formula  symmetry  case  theory  remark  result
SiCO₄  I4̄  (101) surface plane  r2SCAN+rVV10  may be polar  E_surf 2.89 J/m2
Ag₂CdGeS₄  Pna2₁  -  DFT-r2SCAN  -  magnetic moment 0.00 Bohr magnetons per atom
tin phosphide (SnP)  I4mm  -  DFT-r2SCAN  -  bulk modulus 66 GPa
pyrochlore Tl₂Ru₂O₇  -  -  DFT-r2SCAN  -  formation energy per atom -1.04 eV atom⁻¹
K3Ni5O10  Cm  temperature: 300  Boltzmann equation in PET-OMat, on a structure that the potential relaxed and DFT didn't  -  mean relative phonon linewidth at 300 K (BTE, machine-learning potential) 5.69 %; off-diagonal fraction κ_OD/κ_L at 300 K (phonon Boltzmann transport, MLFF) 31.79 %; four-phonon scattering rate normalized to the total rate for heat-carrying phonons at 300 K (BTE with MLP force constants) 7.8 %; MFP below which phonons contribute 50% of κ_lat at 300 K (ML potential, BTE) 3.2 nm
CaZr4(PO4)6  R-3  -  DFT-r2SCAN  -  magnetic moment 0.00 Bohr magnetons per atom
InSb₃S₆  C2/m  -  r2SCAN+rVV10  -  ρ 4.65 g/cm³; ΔE vs. competing phases 81 meV atom⁻¹; cohesive energy E_c 3.31 eV atom⁻¹
Sc₇B₁₀S₂  P3̄1m  (0001) surface plane  DFT-r2SCAN  -  E_surf 1.11 J/m2